Calculated properties

Q: What does r2SCAN+rVV10 give for Ba₂Sb (barium antimonide) (Cmcm, No. 63)?
A: The net magnetic moment μ is 0.30 μB/atom.

Q: What does r2SCAN give for Ag₂CaS₄Te (Imma, No. 74)?
A: The Ca-site V_zz is 1.03 ×10²¹ V/m², the EFG asymmetry (Ca) is 0.33, the unsigned quadrupole coupling constant (QCC) of Ca is 1.01 MHz, the frequency of the uppermost Ca NQR line is 0.215 MHz, the Te-site V_zz is -5.18 ×10²¹ V/m² and the EFG asymmetry (Te) is 0.68.

Q: What does r2SCAN+U+rVV10 shifted to the HSE06 gap give for Cs2CdCrCl6 (I4/mmm)?
A: The calculated absorption onset energy minus bandgap is 0.36 eV, the photon energy hν at the 10 per micron onset of direct absorption is 2.90 eV, the direct absorption coefficient at 589 nm is 0.00 per μm and the ideal solar cell efficiency η (thickness L = 0.5 μm, direct absorption) is 9.9 %.

Q: What does r2SCAN give for La₂Pd₄CuSb₃ (lanthanum palladium copper antimonide) (P4̄m2, No. 115)?
A: The average imaginary part of the interband relative permittivity (800–2500 nm) is 30.

Q: What does r2SCAN give for YZr2Co9 (R-3m)?
A: The E_f is -0.15 eV atom⁻¹.

Task: estimate the r2SCAN+U result for MnInF₆ (manganese indium fluoride) (P1̄, No. 2).
Answer: nearest-neighbour Mn–F distance 1.87 Å and nearest-neighbour In–F distance 2.02 Å

Q: What does r2SCAN give for Sr₂ErRuO₆ (strontium erbium ruthenium oxide) (P2₁/c, No. 14)?
A: The Sr-site V_zz is -4.20 ×10²¹ V/m², the EFG asymmetry (Sr) is 0.53, the unsigned quadrupole coupling constant (QCC) of Sr is 31.0 MHz, the frequency of the uppermost Sr NQR line is 5.05 MHz, the Ru-site V_zz is 0.44 ×10²¹ V/m² and the EFG asymmetry (Ru) is 0.97.

Q: What does r2SCAN give for intermetallic ScIr₂Zn (P4/mmm, No. 123)?
A: The shear elastic modulus is 67.9 GPa, the E is 183 GPa, the transverse contraction ratio is 0.35, the density is 13.7 g/cm3, the B is 199 GPa and the elastic anisotropy index Aᵁ is 2.1.